{"formula": "Co/Ni(2 ML)/Cu(100) (single adatom, pseudomorphic film)", "xc": "RPBE", "remark": "not checked against measurements; the added element's arrangement is assumed", "hopping diffusion barrier in the easiest direction [eV]": 0.742, "barrier for exchange with a surface atom [eV]": 0.610}